Simulation summary

MACE-MPA-0 (machine-learned potential) gives CuNa<sub>2</sub>Cl<sub>3</sub> (I4/mmm, No. 139) a formation energy of -1.35 eV per atom.

PBEsol predicts that In2LaPt (Cmcm) has a formation energy of -0.78 eV per atom.

GAM predicts that NiBa<sub>4</sub> (Fdd2, No. 43) (+2% biaxial strain parallel to (001), zero out-of-plane strain) has a density of states within about 0.2 eV of the Fermi level of 0.951 states/eV per atom, an energy relative to the unstrained cell of 2.957 meV/atom and a mean in-plane stress, positive in tension of 0.546 GPa.

Experimentally, unstrained Mn2B (phase not stated) has a band gap of 0 eV (a metal, no gap). SCAN predicts that Mn<sub>2</sub>B (dimanganese boride) (I4/mcm, No. 140) (+3% strain applied along the [100] axis) has a calculated band gap of 0.00 eV.

HLE16 gives CdBe4S3Te2 (Imm2) (remark: doubtful) an electron effective mass of 0.50 electron masses.

LDA gives BaLi<sub>2</sub>GeO<sub>4</sub> (I-42m, No. 121) an electron effective mass of 0.46 electron masses.

HSE06 gives SnCo<sub>2</sub>Pt<sub>5</sub> (I4/mmm, No. 139) (cell parameters taken from Ni<sub>5</sub>Co<sub>2</sub>Sn) a magnetic moment of 0.56 μB per atom.

EAM (force field) gives Al<sub>5</sub>Pt<sub>2</sub>Ti (P2/m, No. 10) a shear modulus (Hill average) of 42.31 GPa, a Young's modulus (Hill average) of 115.4 GPa, a Poisson's ratio (Hill average) of 0.364, a longitudinal speed of sound in a polycrystal of 5.114 km/s, a transverse speed of sound in a polycrystal of 2.367 km/s and an elastic Debye temperature of 316.7 K.

RPA@r2SCAN gives AlSn<sub>4</sub>C<sub>2</sub>Se (P-6m2, No. 187) a formation energy of 0.60 eV per atom.

LDA gives CoMn<sub>2</sub>Ge (P4/mmm, No. 123) ((001) in-plane biaxial strain of -1.5%) a density of states within about 0.2 eV of the Fermi level of 0.878 states/eV per atom, a mean Fermi velocity of 2.206 10⁵ m/s, a spin polarisation near the Fermi level of -18.70 % and a largest spin moment on one atom of 2.434 μB.

SevenNet-l3i5 (machine-learned potential) gives GaPdSc (P-6m2, No. 187) a lowest optical phonon at the zone centre (negative if imaginary) of 87.53 cm⁻¹.

PET-OMat-S (machine-learned potential) gives In3GaAs2Sb2 (Amm2) (+1% biaxial strain in the (010) plane) an energy relative to the unstrained cell of 1.682 meV/atom and a mean in-plane stress, positive in tension of 0.856 GPa.

Stillinger-Weber (force field) gives Cd3Zn2Se3Te2 (Cm) a shear modulus (Hill average) of 27.25 GPa, a Young's modulus (Hill average) of 70.32 GPa, a Poisson's ratio (Hill average) of 0.290, a longitudinal speed of sound in a polycrystal of 4.018 km/s, a transverse speed of sound in a polycrystal of 2.184 km/s and an elastic Debye temperature of 239.2 K.

TASK predicts that Pb<sub>3</sub>Cr<sub>3</sub>STe<sub>5</sub> (Cm, No. 8) has a magnetic moment of 1.00 μB per atom.

r2SCAN predicts that Hg<sub>6</sub>PbMgSe<sub>8</sub> (Pm, No. 6) has a volume of 30.3 Å³ per atom.

rVV10 predicts that CTe<sub>2</sub> (carbon ditelluride) (R-3c, No. 167) (under an applied pressure of 1 GPa) has a calculated band gap of 0.50 eV.